DFT results

PBEsol on r2SCAN geometries predicts that Sb diffusing by the vacancy mechanism in cubic HfC (Fm-3m) (on C's site, paired with a vacancy of C) (remark: the same calculation in r2SCAN missed its lab check) has an extrinsic diffusion activation energy (fixed vacancy concentration) of 3.65 eV.

r²SCAN gives Sb diffusing by the vacancy mechanism in cubic TiC (Fm-3m) (on C's site, paired with a vacancy of C) (remark: this method missed its lab check) an extrinsic diffusion activation energy (fixed vacancy concentration) of 2.85 eV.

r²SCAN gives Zn diffusing by the vacancy mechanism in orthorhombic MoN (Pnma) (on Mo's site, paired with a vacancy of Mo, axes b < c < a) (remark: this method missed its lab check; the perfect host can distort, which makes this less sure; a structure wasn't relaxed in its final electronic state) an extrinsic diffusion activation energy (fixed vacancy concentration) of 2.46 eV.

optB86b-vdW on r2SCAN geometries predicts that Sn migration by the vacancy mechanism in PtAl2 (Fm-3m) (on Al's site, paired with a vacancy of Al) (remark: the same calculation in r2SCAN missed its lab check) has an extrinsic diffusion activation energy (fixed vacancy concentration) of 0.71 eV.

RPBE on r2SCAN geometries predicts that In migration by the vacancy mechanism in IrSi (Pnma) (on Si's site, paired with a vacancy of Si, axes b < a < c) (remark: the same calculation in r2SCAN missed its lab check; an upper bound) has an extrinsic diffusion activation energy (fixed vacancy concentration) of 0.96 eV.

RPBE on r2SCAN geometries predicts that Co diffusing by the vacancy mechanism in cubic AlRh (Pm-3m) (on Rh's site, paired with a vacancy of Rh) (remark: the same calculation in r2SCAN missed its lab check; an upper bound) has an extrinsic diffusion activation energy (fixed vacancy concentration) of 3.15 eV.

optB86b-vdW on r2SCAN geometries gives Hf diffusing by the vacancy mechanism in hexagonal WC (P-6m2) (on W's site, paired with a vacancy of W) (remark: the same calculation in r2SCAN missed its lab check; may not be converged with the cell's size) an extrinsic diffusion activation energy (fixed vacancy concentration) of 3.36 eV.

r²SCAN gives Ir diffusing by the vacancy mechanism in orthorhombic TiSi (Pnma) (on Ti's site, paired with a vacancy of Ti, axes b < c < a) (remark: this method missed its lab check) an extrinsic diffusion activation energy (fixed vacancy concentration) of 2.73 eV.

RPBE on r2SCAN geometries predicts that Al diffusing by the vacancy mechanism in cubic Mo3Si (Pm-3n) (on Mo's site, paired with a vacancy of Mo) (remark: the same calculation in r2SCAN missed its lab check; an upper bound) has an extrinsic diffusion activation energy (fixed vacancy concentration) of 1.92 eV.

RPBE on r2SCAN geometries predicts that Y diffusing by the vacancy mechanism in hexagonal TaN (P-62m) (on Ta's site, paired with a vacancy of Ta) (remark: the same calculation in r2SCAN missed its lab check; may not be converged with the cell's size) has an extrinsic diffusion activation energy (fixed vacancy concentration) of 3.72 eV.

r²SCAN gives Sc migration by the vacancy mechanism in CoSi2 (Fm-3m) (starting from Sc on Co's site and a vacancy of Co, whose lowest pair has Sc moved to Si's site) (remark: this method missed its lab check) an extrinsic diffusion activation energy (fixed vacancy concentration) of 0.86 eV.

PBEsol on r2SCAN geometries predicts that Cu diffusing by the vacancy mechanism in cubic NiSi2 (Fm-3m) (on Ni's site, paired with a vacancy of Ni) (remark: the same calculation in r2SCAN missed its lab check; an upper bound) has an extrinsic diffusion activation energy (fixed vacancy concentration) of 3.07 eV.

PBEsol on r2SCAN geometries gives La diffusing by the vacancy mechanism in cubic AlIr (Pm-3m) (on Al's site, paired with a vacancy of Al) (remark: the same calculation in r2SCAN missed its lab check; an upper bound) an extrinsic diffusion activation energy (fixed vacancy concentration) of 1.92 eV.

RPBE on r2SCAN geometries predicts that Ir diffusing by the vacancy mechanism in trigonal Ta2C (P-3m1) (on Ta's site, paired with a vacancy of Ta) (remark: the same calculation in r2SCAN missed its lab check) has an extrinsic diffusion activation energy (fixed vacancy concentration) of 2.01 eV.

r²SCAN gives Li migration by the vacancy mechanism in Ti2AlN (P63/mmc) (on Al's site, paired with a vacancy of Al) (remark: this method missed its lab check) an extrinsic diffusion activation energy (fixed vacancy concentration) of 0.85 eV.

optB86b-vdW on r2SCAN geometries predicts that Bi diffusing by the vacancy mechanism in hexagonal Pd2Si (P-62m) (on Pd's site, paired with a vacancy of Pd) (remark: the same calculation in r2SCAN missed its lab check) has an extrinsic diffusion activation energy (fixed vacancy concentration) of 0.78 eV.